First-principles data

compound & case & theory & result \\
\hline
[RuO$_{2}$(C$_{4}$H$_{4}$O$_{6}$)(H$_{2}$O)] dissolved in water & trigonal bipyramidal, triplet, ligand bound by 1 alcohol O and 1 carboxyl O, protonated at alcohol O and carboxyl O; ligand, in any protonation state: L-tartrate & ωB97M-V/SMD//B3LYP-D4 with no outer waters & intrinsic atomic orbital charge on Ru 1.77 e; intrinsic atomic orbital charge on the L-tartrate ligand -0.97 e; mean intrinsic atomic orbital charge per oxo ligand -0.51 e; intrinsic atomic orbital charge on the water ligand 0.22 e; intrinsic atomic orbital charge on the most positive H 0.455 e; spin population on Ru 0.87 \\
aqueous [Ru(C2H3O2)(OH)(H2O)4] & octahedral, singlet, ligand bound by 1 carboxyl O; ligand, in any protonation state: acetate & ωB97M-V/SMD//B3LYP-D4 with no outer waters & intrinsic atomic orbital charge on Ru 0.88 e; intrinsic atomic orbital charge on the acetate ligand -0.66 e; mean intrinsic atomic orbital charge per water ligand 0.12 e; intrinsic atomic orbital charge on the hydroxide ligand -0.70 e; intrinsic atomic orbital charge on the most positive H 0.431 e \\